Computed values

[ωB97X-D3(BJ)] gaseous Ta(vinyl)Cl4⁺, doublet, rearranged, cation of: tetrachloro(vinyl)tantalum: shortest Ta–C interatomic distance = 2.293 angstrom, shortest Ta–Cl interatomic distance = 2.224 angstrom
[PBE0-D3(BJ)] gaseous TaMe5: smallest Ta-C interatomic distance, central atom to ligand = 2.135 angstrom, longest Ta–C coordination distance at the Ta center = 2.163 angstrom, IAO atomic charge at the Ta center = 1.59 e, q_Bader(Ta), central atom = 2.37 e